Simulation summary

formula & symmetry & system & theory & remark & result \\
\hline
RhAl & Pm-3m & Cl on Rh's site & RPBE & not checked against measurements & defect formation energy relative to the lowest-energy Cl site at the Rh-rich limit where a native defect becomes spontaneous 1.53 eV; defect formation energy relative to the lowest-energy Cl site at the Al-rich limit where a native defect becomes spontaneous 0.00 eV; formation energy above that of the most favorable Cl site, for chemical potentials at the middle of their allowed range 0.02 eV \\
interstitial O$_{2}$ molecule in amorphous In-Ga-Zn oxide (In:Ga:Zn = 4:1:1) & - & at a site next to a void, relaxing in charge state 0 to triplet O$_{2}$ with one O not bonded to any metal and the other bonded to In at 2.59 Å, Fermi level at the CBM, relative to O$_{2}$ gas & HSE06 (relaxed in HSE06) & a learned potential made the glass; not checked against measurements, and a related check on crystals missed; without dispersion; one site in one model & defect formation energy, q = 0 0.88 eV; defect formation energy, q = -1 0.10 eV; defect formation energy, q = -2 -0.13 eV \\